crystal, symmetry, method, remark, result
YMg2Pd5, No. 139, r²SCAN, "metallic, and in good metals electrons carry most of the heat", electronic thermal conductivity by Wiedemann Franz at 300 K 83 W/(m K); bulk over shear modulus 2.39; longitudinal sound speed 4.71 km/s; transverse sound speed 2.44 km/s; mean sound speed 2.73 km/s; Debye temperature 320 K; minimum lattice thermal conductivity 0.83 W/(m K)
Sc3TiO6, No. 2, r2SCAN+U, -, shear modulus 68.3 GPa; Young's modulus 183 GPa; Poisson ratio 0.34; density 3.96 g/cm³; hydrostatic bulk modulus 184 GPa; universal anisotropy index 0.28
(NS2)(AsF6), No. 12, r2SCAN+rVV10, -, quadrupole coupling size (N) 0.314 MHz; highest NQR line (N) 0.269 MHz; field gradient Vzz (S) 15.4 ×10²¹ V/m²; field gradient's asymmetry (S) 0.01; quadrupole coupling size (S) 25.8 MHz; highest NQR line (S) 12.9 MHz
Cs2AuICl6, I4/mmm, r2SCAN+rVV10, -, volume 32.4 Å³/atom
Ba5Tm8Zn4O21, No. 87, r²SCAN, -, electron density of states mass 3.3 m_e; effective density of conduction states at 300 K 1.5e+20 per cm³; distance to the next conduction band 0.20 eV; hole mass 1.5 m_e; hole density of states mass 2.2 m_e; effective density of valence states at 300 K 8e+19 per cm³
C8H5NO2, P-1, r2SCAN+rVV10, -, field gradient Vzz (N) -7.89 ×10²¹ V/m²; field gradient's asymmetry (N) 0.13; quadrupole coupling size (N) 3.90 MHz; highest NQR line (N) 3.05 MHz
Cs3MoBr7, No. 8, HSE06, -, calculated band gap 1.17 eV
Sr2MgWO6, No. 225, r2SCAN+SOC, -, valence spin splitting 0.00 meV; valence spin splitting coefficient α 0.00 eV Å; conduction spin splitting 0.00 meV; conduction spin splitting coefficient α 0.00 eV Å
NaLi4Cu3F12, No. 204, r²SCAN, -, absorption of a small sphere in water (400 to 700 nm) 2.8 μm²/μm³; absorption of a small sphere in water (700 to 1350 nm) 0.71 μm²/μm³
CoSc2IrO8, No. 65, r2SCAN+U, -, sunlight absorbed by an opaque piece 66 %; daylight through a 10 nm film 49 %; width of hyperbolic range 0.00 eV; mean interband ε2 from 800 to 2500 nm 8.2
Sc3AsTe, No. 11, r²SCAN, -, mean Bader basin volume (Sc) 14.6 Å³; mean Bader basin volume (As) 31.8 Å³; mean Bader basin volume (Te) 38.0 Å³
La2Cu7Al, No. 115, r²SCAN, -, reflectance (450 nm) 54 %; reflectance (550 nm) 60 %; reflectance (633 nm) 66 %; reflectance (650 nm) 68 %
Ca2AgGa, No. 225, r²SCAN, -, absorption of a small sphere in water (400 to 700 nm) 31 μm²/μm³; absorption of a small sphere in water (700 to 1350 nm) 7.9 μm²/μm³
La2Au3Al5, No. 72, r²SCAN, -, states at the Fermi level 0.44 per eV per atom
Th(NO3)2(OH)2·2H2O, No. 15, r2SCAN+rVV10, -, electron density of states mass 6.2 m_e; effective density of conduction states at 300 K 3.8e+20 per cm³; distance to the next conduction band 0.07 eV; hole mass 24 m_e; hole density of states mass 22 m_e; effective density of valence states at 300 K 2.7e+21 per cm³
CaPd4ZnGa2, No. 166, r²SCAN, -, mean Bader basin volume (Ca) 13.6 Å³; mean Bader basin volume (Pd) 20.1 Å³; mean Bader basin volume (Zn) 10.8 Å³; mean Bader basin volume (Ga) 14.9 Å³
BaAg2SiSe3S, No. 8, r2SCAN+rVV10, -, electron density of states mass 0.20 m_e; effective density of conduction states at 300 K 2.3e+18 per cm³; distance to the next conduction band 1.79 eV; hole mass 0.46 m_e; hole density of states mass 0.46 m_e; effective density of valence states at 300 K 7.9e+18 per cm³
BaMg5Sn2, No. 71, r²SCAN, -, shear modulus 30.6 GPa; Young's modulus 73.0 GPa; Poisson ratio 0.19; density 3.76 g/cm³; hydrostatic bulk modulus 39.5 GPa; universal anisotropy index 0.14
K3Pa2UN6, No. 12, r²SCAN, -, volume 17.7 Å³/atom
Rh3Te2, No. 63, HSE06, -, calculated band gap 0.00 eV
C12H12N10O10S2Zn, P-1, HSE06, -, calculated band gap 4.98 eV
Sr2AgCuS2F2, No. 115, r²SCAN, -, hole mass (in the ab plane) 0.99 m_e
SrCaPtGa, No. 38, r²SCAN, -, quadrupole coupling size (Ca) 1.20 MHz; highest NQR line (Ca) 0.258 MHz; field gradient Vzz (Ga) 7.07 ×10²¹ V/m²; field gradient's asymmetry (Ga) 0.49; quadrupole coupling size (Ga) 29.2 MHz; highest NQR line (Ga) 15.2 MHz
Ruddlesden-Popper BaLa2Fe2O7, -, r2SCAN+U, -, bulk over shear modulus 1.99; longitudinal sound speed 6.37 km/s; transverse sound speed 3.49 km/s; mean sound speed 3.89 km/s; Debye temperature 487 K; minimum lattice thermal conductivity 1.3 W/(m K)
Mn4FeCo3, No. 71, r²SCAN, -, energy of formation -0.17 eV/atom
K3BiOs2O9, No. 164, r²SCAN, -, states at Fermi level with spin-orbit coupling 0.28 per eV per atom
TaNb3Ga2C2, No. 156, r²SCAN, -, energy of formation -0.60 eV/atom
Pd2Pt6In, C2/m, r²SCAN, -, calculated band gap 0.00 eV
La4PtN2, No. 63, r²SCAN, -, nearest neighbours (La–N) 2.48 Å; nearest neighbours (La–Pt) 2.91 Å
ZrGe2O6, C2/c, r²SCAN, -, electron density of states mass 1.0 m_e; effective density of conduction states at 300 K 2.6e+19 per cm³; distance to the next conduction band 0.91 eV; hole mass 3.8 m_e; hole density of states mass 5.8 m_e; effective density of valence states at 300 K 3.5e+20 per cm³
MgPaI6, C2/m, r2SCAN+rVV10, -, volume 40.5 Å³/atom
Cu5AuZn4, P4/mmm, r²SCAN, -, reflectance (450 nm) 44 %; reflectance (550 nm) 79 %; reflectance (633 nm) 91 %; reflectance (650 nm) 92 %